Calculated properties

bare Mo(110), surface Mo atom (bonded to 10 Mo, and to Br of the adsorbate; level with the adsorbate-free surface's top heavy atom; one of 3 alike) beside adsorbed atomic Br, coverage 0.89 per nm²
functional: r2SCAN ΔSCF on r2SCAN+rVV10 geometries
Mo 3d5/2 binding energy (referenced to the Fermi level, calibrated to one measured line): 227.72 eV
binding energy offset of the molybdenum 3d5/2 photoemission peak from the substrate's own peak: -0.18 eV
initial-state contribution to the Mo 3d5/2 core-level shift relative to the substrate peak: -0.01 eV
ΔBE_final(Mo 3d5/2) vs. substrate peak: -0.17 eV

single Re atom on freestanding 1T-HfS₂ monolayer with one S vacancy in the top S layer, where it lands from below
functional: r2SCAN+rVV10
remark: the spin state depends on the k-mesh
Hirshfeld-partitioned spin magnetization on Re: 1.27 μ_B
M_tot: 3 μ_B

a-Al₂O₃-coated a-In₃GaZn₂O₈, O atom (bonded to 3 Al at 1.73 to 2.06 Å; 4.7 Å from the defect's centre; 4.2 Å into the amorphous Al2O3 from the other interface) at an O vacancy (charge 0; 3.3 Å into the amorphous Al2O3 from the interface) in a stack
functional: HSE06 ΔSCF
remark: atoms' shifts narrowly missed their lab check; one small model of the interface
O 1s BE shift (reference: mean peak position inside the amorphous Al₂O₃, defect absent): -0.60 eV

Si3Ge (P-4m2) with As on 1.04% of the Si sites (3.8×10²⁰ cm⁻³), ordered alloy, periodic array of neutral dopants, site beside 2 Si and 2 Ge, at the undoped r2SCAN lattice, site symmetry mm2, no spin-orbit coupling
functional: LAK on r2SCAN geometries
remark: the same calculation in HSE06 missed its lab check; another form is close in energy, and other methods may prefer it; the sampled k-points may miss some valleys
Fermi energy E_F above the valence-band maximum (VBM): 1.177 eV
electron Drude effective mass: 0.452 mₑ
ħω_p: 1.07 eV